Simulation summary

formula, symmetry, system, method, result, expt.
RbNa₂FeF₆ (rubidium sodium iron fluoride), "Fm3̄m, No. 225", -, r²SCAN+U, net spin moment 0.00 Bohr magnetons per atom, -
rubidium peroxide, "Immm, No. 71", start: HSE06, G₀W₀@HSE06, minimum direct G0W0 band gap (HSE06 starting point) 5.10 eV; E_g^dir − E_g (HSE06+G0W0) 0.07 eV, -
ordered Cs₀.₅K₀.₅I₀.₅Br₀.₅, "Pmma, No. 51", -, PBE, net spin moment 0.00 Bohr magnetons per atom, -
emplectite BiCuS₂, -, -, r²SCAN+D3, density ρ 6.50 g/cm³; E_hull (compound itself excluded from the hull) 0 meV atom⁻¹, "density = 6.429 g/cm³ (emplectite, calculated from X-ray cell)"